W (110), bare, reaction C11H26NSi* → C8H17* + C3H9NSi* at a full inhibitor layer of (dimethylamino)dimethyl(octyl)silane (bound by SiMe2(nOct)(NMe2) → SiC11H26N* + CH3*; 1.3 per nm²), 1.48 nm² cell; rev-vdW-DF2//r2SCAN+rVV10 (remark: r2SCAN+rVV10 missed its lab check on layers' densities and losses; the products may lie far above their lowest places); reaction energy to the adsorbed products -0.09 eV
a-HfO₂ slab with 6.7 surface OH per nm², reaction O-H* + HfCl4 → O-HfCl3* + HCl at a full inhibitor layer of 1,2,4-triazole (bound by triazole + OH* → C2H2N3* + H2O; 4.2 per nm²), less one molecule per cell,, 1.19 nm² cell, gas at 10 Pa; transition-state theory on rev-vdW-DF2//r2SCAN+rVV10 (remark: not checked against measurements; an unconfirmed saddle; one patch of a glass that a learned potential made; other bonds change too; with estimated vibrations); lg(r_net / s⁻¹) per site, competing pathways excluded, T = 150 °C -1.2; lg(r_net / s⁻¹) per site, competing pathways excluded, T = 250 °C -0.1; lg(r_net / s⁻¹) per site, competing pathways excluded, T = 350 °C -0.2
a-MoO₃ with 4.1 OH/nm² (Mo native oxide model), reaction Mo(C6H6)2 → C12H11Mo* + H* (by C-H scission, and then H2O leaves to the gas, taking the surface's OH with it), 1.46 nm² cell; r2SCAN+rVV10 (remark: this method missed its lab check on barriers; a higher saddle may lie on the way; a lower path may exist; a structure isn't fully relaxed; its electronic state is in doubt; one patch of a glass that a learned potential made; other bonds change too; the path was followed in a higher electronic state); barrier height measured from the adsorbed state 1.05 eV; ΔETS (vs. separated reactants) -1.42 eV
a-SiO₂ slab with 4.1 surface OH per nm², reaction [C7H5O2]* + Ru(tmm)(CO)3 → [C7H5O2]Ru(tmm)(CO)2* + CO (Ru(tmm)(CO)3 = tricarbonyl(trimethylenemethane)ruthenium) at a full inhibitor layer of benzoic acid (bound by PhCOOH + OH* → C7H5O2* + H2O; 3.4 per nm²), less one molecule per cell,, 1.45 nm² cell, gas at 10 Pa; transition-state theory on ωB97M-V//r2SCAN+rVV10 (remark: not checked against measurements; an unconfirmed saddle; one patch of a glass that a learned potential made; the slab has a lower form; with estimated vibrations); Arrhenius activation energy Ea with the adsorbed state as initial state, T = 250 °C 1.70 eV; log10(k/s⁻¹) from the adsorbed state at 250 °C -2.3; lg(k_rev/s⁻¹), T = 250 °C 7.9; log10 of the reactive sticking coefficient at 250 °C -12.3
H/Si(110) (1 H on each first-layer Si), reaction Si-H* + Hf(MeCp)2Me(OMe) → Si-Hf(MeCp)2Me* + MeOH (Hf(MeCp)2Me(OMe) = methoxo(methyl)bis(methylcyclopentadienyl)hafnium), 1.25 nm² cell; r2SCAN+rVV10 (remark: this method missed its lab check on barriers; a lower path may exist; the saddle may be that of another motion); barrier height measured from the adsorbed state 2.30 eV; ΔETS (vs. separated reactants) 1.73 eV
pristine TiN(100), reaction Rh(acac)3 → Rh(acac)2* + acac* (Rh(acac)3 = tris(acetylacetonato)rhodium), 1.78 nm² cell; r2SCAN+rVV10 (remark: this method missed its lab check on barriers; a higher saddle may lie on the way); ΔETS (vs. separated reactants) -3.74 eV
a-Al₂O₃ slab with 7.2 surface OH per nm², reaction [C8H17O3P]H* + MoCl5 → [C8H17O3P]MoCl4* + HCl at a full inhibitor layer of octylphosphonic acid (bound by OctPO3H2 → OctPO3H2*; 4.5 per nm²), less one molecule per cell,, 1.11 nm² cell, gas at 10 Pa; transition-state theory on rev-vdW-DF2//r2SCAN+rVV10 (remark: not checked against measurements; from a constrained structure, not a true saddle; one patch of a glass that a learned potential made; the products lie above the transition state; the reference layer relaxed to a lower form; the slab has a lower form; with estimated vibrations); Arrhenius activation energy Ea with the adsorbed state as initial state, T = 400 °C 0.28 eV; log10(k/s⁻¹) from the adsorbed state at 400 °C 8.2; log10 of the reactive sticking coefficient at 400 °C -2.6
native oxide of Co metal (wurtzite CoO(0001) model, 5.7 bridging OH groups per nm²), reaction C2H5O* + H2 → EtOH + H* at a full inhibitor layer of ethanol (bound by EtOH + OH* → C2H5O* + H2O; 5.7 per nm²), 1.40 nm² cell, gas at 10 Pa; transition-state theory on HSE06-D3(BJ)//r2SCAN+rVV10 (remark: r2SCAN+rVV10 missed its lab check on layers' densities and losses; includes a rearrangement of the surface; the reference surface relaxed to a lower form); Arrhenius activation energy Ea with the adsorbed state as initial state, T = 250 °C 0.65 eV; log10(k/s⁻¹) from the adsorbed state at 250 °C 5.1
Mo(110), with half a layer of O in threefold hollows (2×1), MoCl5 adsorbed on a full inhibitor layer of butanethiol (bound by BuSH → C4H9S* + ½ H2; 5.0 per nm²), 1.82 nm² cell; transition-state theory on optB88-vdW//r2SCAN+rVV10 (remark: not checked against measurements; each molecule is taken to wait as the bound ion; the adsorbed precursor is ionized, so this holds only at about one per cell; with estimated vibrations); Arrhenius E_des for intact molecular desorption at 400 °C 1.42 eV; lg(k_des/s⁻¹), molecular desorption, T = 250 °C 3.2; lg(k_des/s⁻¹), molecular desorption, T = 400 °C 6.2; lg(k_des/s⁻¹), molecular desorption, T = 550 °C 8.2
Cu (111), bare, reaction Hf(MeCp)2Me2 → C14H19Hf* + H* (by C-H scission; Hf(MeCp)2Me2 = dimethylbis(methylcyclopentadienyl)hafnium) at a full inhibitor layer of butanethiol (bound by BuSH → C4H9S* + ½ H2; 6.1 per nm²), less one molecule per cell,, 1.48 nm² cell, gas at 10 Pa; transition-state theory on optB88-vdW//r2SCAN+rVV10 (remark: not checked against measurements; an unconfirmed saddle; with estimated vibrations); Arrhenius activation energy Ea with the adsorbed state as initial state, T = 250 °C 2.96 eV; log10(k/s⁻¹) from the adsorbed state at 250 °C -14.4; log10 of the reactive sticking coefficient at 250 °C -25.1
Ru (0001), bare, reaction TaCl5 → TaCl4* + Cl* at a full inhibitor layer of (dimethylamino)trimethylsilane (bound by SiMe3(NMe2) → SiC5H14N* + ½ H2; 1.9 per nm²), less one molecule per cell,, 1.57 nm² cell, gas at 10 Pa; transition-state theory on optB88-vdW//r2SCAN+rVV10 (remark: not checked against measurements; an unconfirmed saddle; with estimated vibrations); Arrhenius activation energy Ea with the adsorbed state as initial state, T = 400 °C 0.25 eV; log10(k/s⁻¹) from the adsorbed state at 400 °C 11.4; lg(k_rev/s⁻¹), T = 400 °C 10.3; log10 of the forward rate per site in s⁻¹ at 400 °C, ignoring the reverse reaction 4.0
non-crystalline Si₃N₄ with 4.3 surface NH₂ and 4.3 surface NH per square nanometer, reaction [C5H7O2]* + Mo(C6H6)2 → [C5H7O2]Mo(C6H6)* + C6H6 at a full inhibitor layer of acetylacetone (enol) (bound by Hacac + NH2* → C5H7O2* + NH3; 3.4 per nm²), less one molecule per cell,, 1.16 nm² cell, gas at 10 Pa; transition-state theory on optB88-vdW//r2SCAN+rVV10 (remark: not checked against measurements; from a constrained structure, not a true saddle; its edge-sharing tetrahedra may be unusually reactive; one patch of a glass that a learned potential made; the slab has a lower form; with estimated vibrations); Arrhenius activation energy Ea with the adsorbed state as initial state, T = 250 °C 1.19 eV; log10(k/s⁻¹) from the adsorbed state at 250 °C 0.7
Co (0001), bare, reaction Mo(cht)(CO)3 → C10H7MoO3* + H* (by C-H scission; Mo(cht)(CO)3 = tricarbonyl(cycloheptatriene)molybdenum), 0.84 nm² cell; r2SCAN+rVV10 (remark: not checked against measurements; other bonds change too); energy of the adsorbed products relative to the separated reactants -2.38 eV
pristine W-terminated WC(0001) surface, bis(ethylcyclopentadienyl)ruthenium adsorbed on a full inhibitor layer of (dimethylamino)trimethylsilane (bound by SiMe3(NMe2) → SiC4H12N* + CH3*; 1.1 per nm²), 0.88 nm² cell; transition-state theory on optB88-vdW//r2SCAN+rVV10 (remark: not checked against measurements; crowded by its periodic images; with estimated vibrations); Arrhenius E_des for intact molecular desorption at 250 °C 1.07 eV; lg(k_des/s⁻¹), molecular desorption, T = 150 °C 5.4; lg(k_des/s⁻¹), molecular desorption, T = 250 °C 7.9; lg(k_des/s⁻¹), molecular desorption, T = 350 °C 9.5
bare Si-Co-Si-terminated CoSi₂(111) surface, Mo(CO)6 adsorbed, 1.10 nm² cell; optB88-vdW//r2SCAN+rVV10 (remark: not checked against measurements; a lower, reacted state exists; includes a rearrangement of the surface; the adsorbed molecule has a nearly broken bond); molecular adsorption energy (negative if bound) -0.25 eV